Co$_{2}$Cu (space group P$\bar{6}$m2)
functional: DFT (PBE)
density of states within about 0.4 eV of the Fermi level: 0.886 states/eV per atom
spin polarisation near the Fermi level: -60.61 %
largest spin moment on one atom: 1.659 μB

C$_{3}$PbSi$_{3}$Sn (space group P3m1), under uniaxial strain of -1.5% in the [11$\bar{2}$0] direction
functional: rev-vdW-DF2
remark: doubtful: the cells may differ in a second way, such as a distortion that only some of them made, so their differences needn't come from the stated change
density of states within about 0.4 eV of the Fermi level: 0.197 states/eV per atom
energy relative to the unstrained cell: -2.125 meV/atom

C$_{4}$NbTi$_{7}$ (space group R3m), +2.4% (10$\bar{1}$0) biaxial strain
functional: AM05
density of states within about 0.4 eV of the Fermi level: 0.578 states/eV per atom

PdNi6Cu2Sn3 (space group P-3m1), -3% biaxial strain in the (0001) plane
functional: r²SCAN+rVV10
density of states within about 0.4 eV of the Fermi level: 0.507 states/eV per atom
energy relative to the unstrained cell: 27.25 meV/atom
mean in-plane stress, positive in tension: -11.54 GPa

ThCoGa4 (space group Cmcm), -4.5% uniaxial strain along [001]
functional: DFT (PBEsol)
remark: doubtful: the k-mesh, or the interpolation on it, may be too coarse
density of states within about 0.4 eV of the Fermi level: 0.419 states/eV per atom

HfMn$_{2}$ (space group P6$_{3}$/mmc)
functional: DFT-LDA
density of states within about 0.4 eV of the Fermi level: 1.272 states/eV per atom

Mo$_{2}$SeTa$_{2}$Te$_{7}$ (space group Pm), +2.25% (001) biaxial strain
functional: optB88-vdW
density of states within about 0.4 eV of the Fermi level: 0.483 states/eV per atom

PdSe2 (space group Pa-3)
functional: DFT (PBE)
density of states within about 0.4 eV of the Fermi level: 0.567 states/eV per atom